According to LAK on r²SCAN geometries, an O atom (bonded to 2 In and 2 Zn at 1.96 to 2.41 Å) in a-InGaZnO4 model prepared by cooling at 3 K/ps (defect-free, melt-quenched sample 2) (remark: such values missed their lab check; a learned potential made the glass) has a ¹⁷O QCC (C_Q) of 2.45 MHz.